DFT results

compound, space group, system, functional, remark, result
gas-phase reaction cyclo[C(CHCH3)CHCHCHCH] → cyclo[C(CHCH2)CHCHCHCH] + H, -, -, PBE0-D3(BJ), -, reaction enthalpy at 298 K 320.2 kJ/mol; reaction entropy at 298 K and 1 bar 114 J/(mol K)
bare (-111) surface of monoclinic HfO2, -, "etch step *HfCl + HCl(g) → *HfCl-Cl + H (on 1 O) (HCl splitting its H-Cl bond; once the site has reacted with 1 HCl), periodic surface cell, 1.31 nm² in area", r2SCAN+rVV10, not checked against measurements; other bonds change too; the product isn't quite the equation's, reaction energy (from the separated reactants to the product) -1.05 eV
β-Si3N4, -, "Zr dopant on a Si site (ZrSi), charge -1, spin 1/2, about Cs symmetry, nucleus: Si with 4 N at 1.65 to 1.75 Å, 3.06 Å from the atom with the most spin, mean of 2 alike", DD-PBE0 on HSE06 geometries, -, net spin on the atom (in its Voronoi cell) 0.012 electrons
a-In–Ga–Zn–O with cation ratio In:Ga:Zn = 1:1:4, -, "H atom (neighbours Zn at 1.76 Å (which has 4 O), Zn at 1.88 Å (5 O); nearest O at 2.26 and 2.57 Å) at interstitial H (charge 0; as H on metal; nearest metals Zn at 1.8 Å, Zn at 1.9 Å, Zn at 2.9 Å, Zn at 2.9 Å and Ga at 3.2 Å)", HSE06 on r2SCAN geometries, a learned potential made the glass; this form is never the stable one in HSE06, net s spin on the atom (in its PAW sphere) 0.230 electrons
the gas-phase reaction Ru(chd)(CO)2 + Si(NH2)(OSiH3)3 → RuH(NHSi(OSiH3)3)(chd)(CO)2, -, "second reactant: a molecular model of an amino group on oxide; surface modeled: silicon oxynitride; chd: 1,3-cyclohexadiene", transition-state theory with Eckart tunneling on r2SCAN-D4//ωB97X-D3(BJ), "not checked against measurements; the pair has a much lower bound form, so the molecule may stay on the site instead", "log10 of the rate constant in cm³ molecule⁻¹ s⁻¹ (100 °C, high-pressure limit) -25.9; log10 of the rate constant in cm³ molecule⁻¹ s⁻¹ (200 °C, high-pressure limit) -24.2; log10 of the rate constant in cm³ molecule⁻¹ s⁻¹ (300 °C, high-pressure limit) -23.1; log10 of the rate constant in cm³ molecule⁻¹ s⁻¹ (400 °C, high-pressure limit) -22.3"
"one Ir atom on free-standing monolayer 1T-HfSe2 with two Se vacancies, one in each face and as close as they can be", -, "where it lands, in a periodic sheet of 46 atoms", r2SCAN+rVV10, the spin state depends on the k-mesh, highest filled level relative to the vacuum (on the atom's side) -4.90 eV; lowest empty level relative to the vacuum (on the atom's side) -4.74 eV
tetragonal (P42/nmc) Hf0.5Zr0.5O2 doped with 18.8 at.% Ti (cation basis), -, "zero external stress, random alloy modelled by one Hf13Zr13Ti6O64 SQS", r2SCAN+rVV10, "the tetragonal cell is distorted, and is tetragonal only on average", effective coordination number of Ti 5.0; mean bond length of Ti 1.933 Å; effective coordination number of Hf 6.3; mean bond length of Hf 2.114 Å; effective coordination number of Zr 6.4; mean bond length of Zr 2.133 Å
B1 MgO, -, "N dopant on an O site (NO), +1 charge state with 2 unpaired e⁻, excluding scattering by free carriers", r2SCAN + T-matrix and Boltzmann transport, this method missed its lab check on dopants that give free carriers; the defect's scattering is probably a little low; leaves out scattering by the defect's spin or reorientation, lattice thermal conductivity at 300 K (1e17 defects/cm³) 53.8 W/(m K); lattice thermal conductivity at 300 K (1e18 defects/cm³) 53.6 W/(m K); lattice thermal conductivity at 300 K (1e19 defects/cm³) 51.8 W/(m K); lattice thermal conductivity at 300 K (1e20 defects/cm³) 40.7 W/(m K); lattice thermal conductivity at 300 K (1e21 defects/cm³) 18.3 W/(m K)
"clean Si0.75Ge0.25(001)-(2×1) surface, pseudomorphically strained to Si (−1.0% strain)", -, "reaction SiH4(g) → SiH3* + H* (dissociative adsorption) at the two atoms of one dimer (bare Ge and bare Ge), slab model with a 2.36 nm² lateral cell", HSE06-D3(BJ)//r2SCAN+rVV10, r2SCAN+rVV10 missed its lab check on barriers; one random arrangement of the alloy, activation barrier (from the adsorbed state) 0.70 eV; transition-state energy (relative to the separated reactants) 0.19 eV; reverse barrier 1.85 eV; overall barrier (largest rise from any state to a later one) 0.70 eV
gas-phase reaction S(OMe)2 → S(OMe) + OMe, -, -, PBE0-D3(BJ), not checked against measurements, bond dissociation enthalpy at 298 K 249.9 kJ/mol; reaction entropy at 298 K and 1 bar 173 J/(mol K)
reaction Zn(C2H5)(hfac)* → Zn(hfac)* + C2H5* on Ir(111), -, hfac: hexafluoroacetylacetonate, optB88-vdW//rev-vdW-DF2, this method puts whole depositions too far uphill, reaction energy (each species adsorbed separately) -0.33 eV
4H-SiC, -, "Fe dopant on a Si site (FeSi), 4H structure, h site of the Si sublattice, 1e20 uncharged defects per cm³, mean over all directions", HSE06 (partly with r2SCAN force constants) + T-matrix and Boltzmann transport, "the same calculation in r2SCAN missed its lab check; from a small supercell, whose images affect the defect strongly", lattice thermal conductivity at 300 K (with only the defect's mass change) 304 W/(m K); lattice thermal conductivity at 300 K (with only the defect's force-constant change) 401 W/(m K)
an isolated pair of neutral Se and Os atoms, -, "lowest electronic state found, relative to the separate atoms", scalar-relativistic LDA, "not checked against measurements; lacks spin-orbit coupling, which matters here", interaction energy (1.8 Å apart) -2.333 eV; interaction energy (2 Å apart) -4.758 eV
otherwise H-covered Si(001)-2×1 with unrebonded SB steps, -, "reaction SiHCl3(g) → SiHCl2* + Cl* (dissociative adsorption) at two neighbouring atoms of a step's edge (bare Si and bare Si), 4.73 nm² cell", r2SCAN+rVV10, -, Si-Si distance at the transition state (a bond that the reaction forms) 2.46 Å; Cl-Si distance at the transition state (a bond that the reaction forms) 3.60 Å; Si-Cl distance at the transition state (a bond that the reaction breaks) 2.19 Å; lower bound on the transition state's imaginary frequency 19 cm-1
amorphous SiO2 with 4.1 OH per nm², -, "band of the antisymmetric C-H stretch of CH3 bonded to N (the higher in wavenumber of 2 such; 4 modes per cell) at the reacting site before the step O-H* + O-Hf(C5H5)(NMe2)2* → (O)2Hf(C5H5)(NMe2)* + HNMe2 (earlier: HfCp(NMe2)3 binds at O-H and loses NMe2 as HNMe2), 1.5 nm² cell", DFT-PBEsol, "not checked against measurements; one small patch, and a learned potential made the glass", "infrared intensity (per cell, field normal to the surface) 12 km/mol"
gaseous ZnMe2(NMe3)⁺, -, "doublet, cation of: dimethyl(trimethylamine)zinc", ωB97X-D3(BJ), -, zero-point energy 5.263 eV
a-In–Ga–Zn–O with cation ratio In:Ga:Zn = 4:2:3, -, "Zn atom (neighbours O at 1.93, 2.03, 2.31 and 2.31 Å; H at 1.61 Å; nearest metal In at 3.16 Å; 1.61 Å from the defect) at an O vacancy holding one H (charge -1; as H on metal; the missing O was bonded to 3 In and 1 Zn; nearest metals In at 1.9 Å, In at 2.2 Å, In at 2.2 Å, In at 2.4 Å and Zn at 2.9 Å)", DFT (r2SCAN), "such values missed their lab check; a learned potential made the glass; it may ionize in a larger cell; metals trap two of the electrons, and in HSE06 such forms are almost never as stable as charge +1", quadrupole coupling C_Q of ⁶⁷Zn 25.6 MHz; field-gradient asymmetry η 0.23
amorphous In-Ga oxide (In:Ga = 3:1), -, "O atom (bonded to 3 In; 3.27 Å from the defect) at interstitial H (charge -1; as a hydroxyl; nearest metals In at 2.7 Å, In at 2.7 Å, In at 2.7 Å, Ga at 2.8 Å and In at 3.2 Å)", DFT (r2SCAN), "such values missed their lab check; a learned potential made the glass; metals trap two of the electrons, and in HSE06 such forms are almost never as stable as charge +1; includes a lasting rearrangement of the glass", quadrupole coupling C_Q of ¹⁷O -2.17 MHz; field-gradient asymmetry η 0.80
monoclinic InGaZnO4, #10, "Pt dopant on a Ga site (PtGa), ordered cations, spin moment of 1 μB in the 0 charge state and 0 μB in the -1 charge state", HISS, "from an extrapolated curve; such barriers missed their lab check, and real ones can be far lower", classical capture barrier from the configuration-coordinate curves (hole capture at charge -1) 0.47 eV
"copper (111) surface, bare before adsorption, with 27.3 × 10¹⁴ F atoms/cm² adsorbed", -, "reaction F(g) → F(surface), periodic surface cell, 0.66 nm² in area", r2SCAN+rVV10, "this method missed its lab check; a rebuilt layer, which a real surface needn't reach", mean reaction energy (from zero up to this coverage) -3.69 eV
amorphous In-Zn mixed oxide with a molar In-to-Zn ratio of 1:3, -, "O atom (bonded to 4 Zn; 2.91 Å from the defect) at interstitial H (charge -1; as a hydroxyl; nearest metals Zn at 2.2 Å, Zn at 2.3 Å, Zn at 2.4 Å, Zn at 2.6 Å and In at 2.8 Å)", DFT (r2SCAN), "not checked against measurements; a learned potential made the glass; it may ionize in a larger cell; metals trap two of the electrons, and in HSE06 such forms are almost never as stable as charge +1; without the cell's charged background, about 0.2 eV higher per unit of positive charge; with the core hole its sign may differ", initial-state O 1s binding-energy shift (relative to its element's mean in the defect-free film) -0.04 eV; initial-state O 1s binding-energy shift (relative to the same atom without the defect) 0.43 eV
"near-interfacial V_O in an amorphous Al2O3/SiO2 bilayer, both layers amorphous", -, "a-Al2O3 side, 5.4 Å from interface 2, site with 2 Al nearest neighbors", TASK, one site in one model; a nearby site is lower; a lower state of another sort isn't counted; includes a wider rearrangement of the stack; not converged with the cell's size; a lower structure may be missing; the same calculation in HSE06 missed its lab check, transition level above valence band of amorphous Al2O3 (+2/0) 3.72 eV
C, Fd-3m, "In on C's site, in its lowest form at each charge", hybrid DFT (HSE06), -, "change in formation energy at a hydrostatic volume change of -1.5% (charge -1, Fermi level at the valence band top) 726 meV; change in formation energy at a hydrostatic volume change of +1.5% (charge -1, Fermi level at the valence band top) -709 meV; change in formation energy at -2% biaxial strain in the (001) plane in the most favourable orientation (charge -1, Fermi level at the valence band top) 1565 meV; change in formation energy at +2% biaxial strain in the (001) plane in the most favourable orientation (charge -1, Fermi level at the valence band top) -1909 meV; change in formation energy at -1% strain under uniaxial stress along [110] in the most favourable orientation (charge -1, Fermi level at the valence band top) 364 meV; change in formation energy at +1% strain under uniaxial stress along [110] in the most favourable orientation (charge -1, Fermi level at the valence band top) -479 meV"
an extra Al atom in amorphous Si2N2O, -, "charge +3, Fermi level at mid-gap, mean over cells' lowest sites", DD-PBE0 on r2SCAN geometries, not checked against measurements; a learned potential made the glass; the guest binds to a flaw of the glass in some cells, solution energy (against a free Al atom) -1.36 eV
the reaction MoBr4* + Si* → MoBr3* + SiBr* on Si-terminated tetragonal MoSi2(112), -, -, harmonic transition-state theory on rev-vdW-DF2, "this method missed its lab check on barriers; a lower path, on which other bonds change too, may exist", "log10 of the forward rate constant in s⁻¹ (200 °C, per site at unit coverages) 2.3; log10 of the forward rate constant in s⁻¹ (300 °C, per site at unit coverages) 4.1; log10 of the forward rate constant in s⁻¹ (400 °C, per site at unit coverages) 5.3"
amorphous Ga-Zn mixed oxide with a molar Ga-to-Zn ratio of 5:1, -, "O atom (bonded to 3 Ga; 3.72 Å from the defect) at interstitial H (charge -1; as a hydroxyl; nearest metals Ga at 2.4 Å, Ga at 2.6 Å, Ga at 2.6 Å, Ga at 2.8 Å and Zn at 2.8 Å)", DFT (r2SCAN), "not checked against measurements; a learned potential made the glass; it may ionize in a larger cell; metals trap two of the electrons, and in HSE06 such forms are almost never as stable as charge +1; includes a lasting rearrangement of the glass; without the cell's charged background, about 0.2 eV higher per unit of positive charge; with the core hole its sign may differ", initial-state O 1s binding-energy shift (relative to its element's mean in the defect-free film) 0.01 eV; initial-state O 1s binding-energy shift (relative to the same atom without the defect) 0.20 eV
anatase TiO2, -, "N dopant on an O site (NO), charge 0, spin 1/2, about C2v symmetry, nucleus: Ti with 5 O at 1.92 to 2.00 Å and 1 N at 2.07 Å, 2.07 Å from the atom with the most spin", hybrid DFT (HSE06), this charge is never the stable one, principal ⁴⁷Ti hyperfine value (smallest in size) 2.41 MHz; principal ⁴⁷Ti hyperfine value (middle in size) 3.45 MHz; principal ⁴⁷Ti hyperfine value (largest in size) 4.30 MHz; core-polarization part of the isotropic ⁴⁷Ti hyperfine coupling -0.23 MHz
gaseous Mo(MeCp)(CO)2(NO), -, name: dicarbonyl(methylcyclopentadienyl)(nitrosyl)molybdenum, ωB97M-V//ωB97X-D3(BJ), -, Mo 4d share of the orbital emptied by vertical ionization 62 %; C 2p share of the orbital emptied by vertical ionization 20 %; O 2p share of the orbital emptied by vertical ionization 16 %; root-mean-square radius of the orbital emptied by vertical ionization 1.8 Å
uptake of Cl⁻ and H⁺ by [Pt(OH)6]²⁻ in water to form [PtCl(OH)5]²⁻ with loss of H2O, -, -, r2SCAN-D4/SMD//B3LYP-D4 with 12 explicit outer waters, "not checked against measurements, and ωB97M-V/SMD's mean absolute error on binding constants is 1.8 log units", log10 of the equilibrium constant at 25 °C 4.4
Cu2O, Pn-3m, "vacancy of O next to interstitial H, charge -1, atom: Cu with 1 H at 1.71 Å, 1 O at 2.00 Å and 3 Cu at 2.38 to 2.49 Å, 1.4 Å from the defect", r2SCAN ΔSCF, "such values missed their lab check, which had only other elements", core-level Cu 2p binding-energy shift (relative to the perfect crystal) -0.80 eV; initial-state part of the Cu 2p shift (relative to the perfect crystal) -0.78 eV; final-state (screening) part of the Cu 2p shift (relative to the perfect crystal) -0.02 eV
reaction Rh(cod)Cp(g) + 1/4 CH3OH(g) → Rh(s) + cod(g) + CpH(g) + 1/4 CO(g), -, "cod: 1,5-cyclooctadiene", RPBE//rev-vdW-DF2, "this method missed its lab check, putting depositions too far uphill", electronic reaction energy 0.32 eV; reaction free energy with each gas at 1 bar (200 °C) -0.64 eV; reaction free energy with each gas at 1 bar (300 °C) -0.83 eV; reaction free energy with each gas at 1 bar (400 °C) -1.02 eV
bixbyite In2O3, Ia-3, "La migration by the interstitial mechanism, path: the lowest for long-range travel, charge +3", hybrid DFT (HSE06), not checked against measurements, lowest principal value of the saddle's elastic dipole less the ground state's orientation average (positive if it expands the crystal) 0.7 eV; middle principal value of the saddle's elastic dipole less the ground state's orientation average (positive if it expands the crystal) 13.9 eV; highest principal value of the saddle's elastic dipole less the ground state's orientation average (positive if it expands the crystal) 19.0 eV